Compound  Symmetry  Method  Result
IrSiTe₃  R3̄  r2SCAN with the gap of HSE06, with independent particles  k_film(365 nm) 2.14; film RI at 365 nm 3.93
Rh₁₁VO₁₈  P3̄  r2SCAN+U with the gap of HSE06, with independent particles  k_film(365 nm) 1.79; film RI at 365 nm 4.05
Re₄Os₂Ir  P2₁/m  r2SCAN, with independent particles  k_film(365 nm) 3.97
Sc6Sn2O  P-3m1  r2SCAN, with independent particles  k_film(365 nm) 2.00; film RI at 365 nm 2.51